WC predicts that the (010) surface of WPt3Ni in C2/c (13.7 Å film) (remark: doubtful: it includes the strain energy of another functional's geometry) has a surface energy of 2.76 J/m².
PBEsol predicts that the Pb₂STe (112̄0) surface in R3m (8.5 Å thick film) has a surface energy of 0.30 J/m².
MEAM (force field) predicts that the FePt₄ (110) surface in I4/m (4.3 Å thick film) has a surface energy of 2.72 J/m².
PBEsol gives the Cs₄KAu₅ (110) surface in P4/mmm (8.8 Å thick film) a surface energy of 0.19 J/m².
mBEEF predicts that the CdZn₄Se₄Te (100) surface in I4̄m2 (4.1 Å thick film) (remark: doubtful: it includes the strain energy of another functional's geometry) has a surface energy of 0.24 J/m².
LAK predicts that the MgAgInSe₃ (010) surface in Cm (8.5 Å thick film) (remark: doubtful: it includes the strain energy of another functional's geometry) has a surface energy of 0.41 J/m².
PBEsol predicts that the Hf₂Pt₂GaBi (110) surface in I4̄2d (4.5 Å thick film) has a surface energy of 1.63 J/m².
HSE03+SOC predicts that the Nb₄Ru (001) surface in C2/m (8.5 Å thick film) (remark: doubtful: it includes the strain energy of another functional's geometry) has a surface energy of 2.63 J/m².
r2SCAN gives the CdGe₂O₅ (010) surface in P1̄ (9.9 Å thick film) a surface energy of 1.37 J/m².
TM gives the (110) surface of LaZrPd2 in P4/mmm (4.7 Å film) (remark: doubtful: it includes the strain energy of another functional's geometry) a surface energy of 1.24 J/m².
BEEF-vdW predicts that the La₂Pd₆Zn (101̄1) surface in P3̄m1 (7.6 Å thick film) (remark: doubtful: it includes the strain energy of another functional's geometry) has a surface energy of 1.19 J/m².
PBEsol predicts that the La₂OS₂ (010) surface in Cmc2₁ (15.3 Å thick film) has a surface energy of 0.84 J/m².
r²SCAN+SOC gives the (010) surface of Ga3PAs2 in Cmc21 (10.2 Å film) (remark: doubtful: it includes the strain energy of another functional's geometry) a surface energy of 0.62 J/m².
PBEsol predicts that the (001) surface of BaIr4Si4 in I4/m (6.1 Å film) has a surface energy of 1.70 J/m².
LDA predicts that the (11-20) surface of HgSnSe in P3m1 (10.3 Å film) (remark: doubtful: it includes the strain energy of another functional's geometry) has a surface energy of 0.41 J/m².
PBEsol predicts that the SnSe (110) surface in I4/m (12.1 Å thick film) has a surface energy of 0.13 J/m².
r²SCAN+SOC predicts that the TaTcIrAl (110) surface in F4̄3m (10.9 Å thick film) (remark: doubtful: it includes the strain energy of another functional's geometry) has a surface energy of 2.90 J/m².
r2SCAN gives the (11-20) surface of MgSc2Pd4Sn in R-3m (6.8 Å film) a surface energy of 1.24 J/m².
HSE06 gives the ScHfCu (110) surface in I4mm (8.9 Å thick film) (remark: doubtful: it includes the strain energy of another functional's geometry) a surface energy of 1.41 J/m².
HSEsol gives the chalcopyrite-ordered InGaAs₂ (110) surface (8.3 Å thick film) (remark: doubtful: it includes the strain energy of another functional's geometry) a surface energy of 0.67 J/m².
HSE06 gives the alpha-PbO2-type SnO₂ (110) surface (7.3 Å thick film) a surface energy of 1.31 J/m².
LDA predicts that the polar orthorhombic ZrO₂ (110) surface (3.6 Å thick film) (remark: doubtful: it includes the strain energy of another functional's geometry) has a surface energy of 1.33 J/m². In the lab, ZrO2 (monoclinic, P21/c) shows a mean surface energy of 3.4 J/m² (surface enthalpy, anhydrous surface, averaged over facets, calorimetry on nanoparticles).
WC predicts that the Sc₄TiSb₅ (100) surface in I4/mmm (8.1 Å thick film) (remark: doubtful: it includes the strain energy of another functional's geometry) has a surface energy of 1.16 J/m².
HISS predicts that the RuRhCoAl (112̄0) surface in P3m1 (6.8 Å thick film) (remark: doubtful: it includes the strain energy of another functional's geometry) has a surface energy of 2.04 J/m².
PBEsol gives the Mg₂CdZnO₄ (100) surface in I4̄2m (11.8 Å thick film) a surface energy of 2.38 J/m².
HSE06 predicts that the (110) surface of Rh2ZnGe in P4/mmm (6.4 Å film) (remark: doubtful: it includes the strain energy of another functional's geometry) has a surface energy of 1.31 J/m².
HSE06 gives the RbKMgH₄ (100) surface in I4mm (4.1 Å thick film) a surface energy of 0.29 J/m².
WC predicts that the MgHgS₂ (010) surface in Cm (5.7 Å thick film) (remark: doubtful: it includes the strain energy of another functional's geometry) has a surface energy of 0.50 J/m².
PBEsol predicts that the (001) surface of Sr2Pd in Pnma (19.3 Å film) has a surface energy of 0.49 J/m².
SevenNet-l3i5 (machine-learned potential) gives the TaRhNiCu (100) surface in I4̄m2 (5.7 Å thick film) a surface energy of 1.82 J/m².
rigid-ion Morse (force field) predicts that the anticotunnite Li₂O (001) surface (8.7 Å thick film) has a surface energy of 0.84 J/m².
PET-OMat-S (machine-learned potential) gives the TaW₂MoN₄ (112̄0) surface in P6̄m2 (5.7 Å thick film) a surface energy of 1.90 J/m².